Calculated properties

Ru substituting for Al at the Σ3 (111)[1-10] symmetric tilt grain boundary in CsCl-type NiAl, 1.76 solute atoms per nm²
functional: DFT (PBEsol)
remark: not checked against measurements
segregation energy from the same sort of site in bulk NiAl (negative if bound) (most stable site): -0.54 eV